Computed values

Crystal, Symmetry, System, Functional, Remark, Result
h-BN, No. 194, C-Mg pair (C_N–Mg_B), PBE0, C_N–Mg_B(-1) has rearranged away from the named sites, Eb for (C_N-Mg_B)^{-1} formed from C_N^{0} + Mg_B^{-1} (energy cost of separating the pair) 0.66 eV
GaVO4, No. 12, "Ga-on-vanadium antisite defect (Ga_V), under the most favorable growth conditions for the defect", r2SCAN with HSE06 band edges, further charges may be stable, formation energy ΔEf with the Fermi level at the center of the bandgap 2.93 eV
ReO2F3(0 0 1) slab, No. 14, "O-terminated, with O and F beneath, from the bulk band edges", HSE06 hybrid DFT, -, conduction band minimum below the vacuum level 4.91 eV
ScAlN2, No. 26, -, r2SCAN meta-GGA, -, nearest-neighbour bond length d(Al–N) 1.87 Å; nearest-neighbour bond length d(Sc–N) 2.05 Å
Tutton salt Cs2Mn(SO4)2·6H2O(0 1 0) slab, -, "O-terminated, with OH beneath", r2SCAN+U, -, local magnetic moment of the topmost Mn atoms 4.29 μ_B
BaAuGa(1 0 0) slab, No. 198, "Au-terminated, with Ba beneath", r2SCAN meta-GGA, -, surface energy σ 0.77 J m⁻²
CsCdAsSe3, No. 14, "N-on-Se substitution (N_Se), 4e site (0.34, 0.65, 0.63)", DD-RSH-CAM, -, trap level Et − Ev (+1/0) 0.76 eV; donor ionization energy (+1/0) 2.72 eV; acceptor ionization energy (0/−1) 1.86 eV; trap depth Ec − Et (0/−1) 1.62 eV
quartz (SiO2), No. 154, C-F pair (C_Si–F_i), PBE0, some electrons of C_Si–F_i(-3) may be the host's own; C_Si–F_i(-3) may not be converged; C_Si–F_i can rearrange into a lower defect, trap level Et − Ev (−2/−3) 7.93 eV